CdTe, technetium at the cadmium position (Tc_{Cd}), total spin moment of 4 μB in the +1 charge state and 5 μB in the 0 charge state; HISS (remark: the spin is unsure; such barriers missed their lab check, and real ones can be far lower); classical capture barrier from the configuration-coordinate curves (electron capture at charge +1) 1.23 eV
the product complex of the gas-phase ligand exchange Rh(Me-amd)(CO)2 + Zn(C2H5)2 → Rh(C2H5)(CO)2 + Zn(Me-amd)(C2H5), singlet; Me-amd: N,N'-dimethylacetamidinate; PBE0-D3(BJ)//ωB97X-D3(BJ) (remark: not checked against measurements); enthalpy at 298 K relative to the separated reactants -109.0 kJ/mol
SiC [F-43m], Ti on Si's site at the C core of the 90° Shockley partial, Burgers vector 1/6⟨112⟩, line along ⟨110⟩, glide plane (111), core structure: glide set, with the double-period reconstruction, one defect per 12.3 Å of line; r²SCAN (remark: this method missed its lab check in Si); binding energy to the dislocation (positive if they attract, charge 0) 0.83 eV
bare AlN(10-10), reaction N2H4 → NHNH2* + H* (dissociative adsorption), 0.93 nm² cell; ωB97M-V//r²SCAN+rVV10 (remark: r2SCAN+rVV10 missed its lab check on barriers); activation barrier (from the adsorbed state) 0.14 eV; transition-state energy (relative to the separated reactants) -2.43 eV; reverse barrier 0.86 eV